Computed values

Within DFT-PBEsol, Al₂NP [Cm] (uniaxially strained by -3% along [100]) is found to have a volume of 14.4 Å³ per atom.

Within DFT-HSE06, AgAsBe [P6₃/mmc] is found to have a theoretical band gap of 0.53 eV.